DFT results

compound  symmetry  system  method  remark  result
FeCoPd$_2$Ni$_5$  Cm  -  DFT-PBEsol  -  density of states within about 0.4 eV of the Fermi level 1.107 states/eV per atom; spin polarisation near the Fermi level -59.85 %; shear modulus (Hill average) 93.50 GPa; Young's modulus (Hill average) 245.2 GPa; highest zone-centre vibration of the computed cell 270.6 cm⁻¹; largest spin moment on one atom 2.876 μB
Ti$_2$NbTa$_2$C$_5$  R$\bar{3}$m  -  HSEsol  -  density of states within about 0.4 eV of the Fermi level 0.236 states/eV per atom
HfTaSnSe6  Cm  -  TM  doubtful: it includes the strain energy of another functional's geometry  formation energy -0.8 eV/atom
Rb2TaSCl5  I4mm  neutral Ta vacancy, 36-atom cell  DFT-PBEsol  -  net spin moment of the cell 1 μB; largest spin moment on one atom 0.399 μB
La$_6$PtZn$_5$  C2/m  neutral Zn interstitial, supercell size: 36 atoms  r2SCAN+D3(BJ)  -  density of states within about 0.4 eV of the Fermi level 0.765 states/eV per atom
Mg$_2$ScPd$_2$ (10$\bar{1}$1)  P$\bar{3}$m1  12.7-Å-thick slab  HISS  doubtful: it includes the strain energy of another functional's geometry  surface energy 1.1 J/m2
CsAgTeCl$_6$ (11$\bar{2}$0)  P312  6.9-Å-thick slab  DFT-HSE06  -  theoretical smallest direct gap 3.347 eV
In3Ga2Al3P8  Cm  -  DFT-HSE06  -  theoretical widest gap near the Fermi level 2.107 eV; theoretical gap between filled and empty levels 2.107 eV
ordered Mg$_{0.5}$Hg$_{0.25}$Zn$_{0.25}$Se$_{0.5}$S$_{0.5}$  C2  -  WC  -  energy of mixing from Mg2HgZnSe4 and Mg2HgZnS4 in the I-42m structure 3.202 meV/atom; hole mass (harmonic mean over directions) 0.404 m_e; shear modulus (Hill average) 16.27 GPa; Young's modulus (Hill average) 44.58 GPa; highest zone-centre vibration of the computed cell 348.8 cm⁻¹; Poisson's ratio (Hill average) 0.370
Rh$_4$CoGa$_5$ (1 1 0)  P4/mmm  6.3-Å-thick slab  DFT-HSE06  doubtful: it includes the strain energy of another functional's geometry  surface energy 1.4 J/m2
zinc metagermanate  Pnma  substitutional Ti on the Ge site, 25% Ti doping  DFT-r2SCAN  -  theoretical widest gap near the Fermi level 3.076 eV; theoretical gap between filled and empty levels 3.076 eV
Sr5Ca2  C2/m  (110) surface, 10.6 Å film  DFT-HSE06  -  work function 2.6 eV